Calculated properties

1. 4H-carborundum, Cr_Si center, 4H polytype, hexagonal (h) Si site, neutral, 2 unpaired electrons: DFT (r2SCAN) d_Cr–C (4 nearest C) 1.95 Å, Cr–C bond-stretching force constant (4 nearest C neighbours) 10.4 eV/Å²